Calculated properties

MoPt3P5 (Pca21) by r2SCAN+rVV10 => mass per unit volume 9.88 g/cc, E$_{hull}$ (compound itself excluded from the hull) 148 meV/atom, cohesive energy E$_{c}$ 5.26 eV atom⁻¹, electronic DOS g(E$_{F}$) 0.19 per eV per atom
NaLaFeO4 (P4/nmm) by r2SCAN+U => cell volume per atom 12.9 A^3/atom
ZnGe3Sb2 (Pmma), (001) surface by r2SCAN+rVV10 => surface formation energy 0.68 J/m^2
rhombohedral GaSnF$_{7}$ (R-3, rhombohedral) by r2SCAN+U+rVV10 => cell volume per atom 12.3 A^3/atom
Cu₂ZnGeS₄ (copper zinc germanium sulfide) (P4̄2m) by HSE06 hybrid DFT => calculated energy band gap 1.00 eV; vs experiment: Cu2ZnGeS4 (phase not stated): band gap = 1.95 eV
gamma-elemental iron by r2SCAN meta-GGA => ΔH$_{f}$ 0.10 eV atom⁻¹
orthorhombic Ta$_{3}$FeRu$_{4}$ (Pbam, orthorhombic) by r2SCAN meta-GGA => shear modulus 101 GPa, elastic modulus 267 GPa
cubic Fe$_{2}$Ru$_{3}$RhSn$_{2}$ (Pn-3m, cubic) by r2SCAN meta-GGA => mass per unit volume 10.57 g/cc, E$_{hull}$ (compound itself excluded from the hull) -22 meV/atom, cohesive energy E$_{c}$ 5.22 eV atom⁻¹, electronic DOS g(E$_{F}$) 0.22 per eV per atom
Br2O5 (P21/c) by r2SCAN+rVV10 => magnetic moment 0.00 μ_B/atom
triclinic BaSnMoO$_{6}$ (P-1, triclinic) by r2SCAN meta-GGA => ΔH$_{f}$ -2.39 eV atom⁻¹
Ti11CrGa6 (P-62m) by r2SCAN meta-GGA => ΔH$_{f}$ -0.43 eV atom⁻¹
Ga2ZrO5 (C2/c) by r2SCAN meta-GGA => calculated smallest direct band-gap energy E$_{g}$,dir 3.63 eV
orthorhombic CsTlO$_{2}$ (Fdd2, orthorhombic) by r2SCAN meta-GGA => ΔH$_{f}$ -1.08 eV atom⁻¹
trigonal Na$_{2}$Mn$_{3}$O$_{4}$ (P-3m1, trigonal) by r2SCAN+U => mass per unit volume 3.82 g/cc, E$_{hull}$ (compound itself excluded from the hull) 105 meV/atom
tetragonal FeIr (P4/mmm, tetragonal), no spin by r2SCAN meta-GGA => ΔH$_{f}$ 0.30 eV atom⁻¹
AcSbS3 (Pna21) by r2SCAN+rVV10 => mass per unit volume 5.88 g/cc, E$_{hull}$ (compound itself excluded from the hull) -18 meV/atom, cohesive energy E$_{c}$ 4.63 eV atom⁻¹